Simulation summary

We ran HSE06 on RhCoMoTa in Pmmm and found that its heat of formation is -0.05 eV/atom.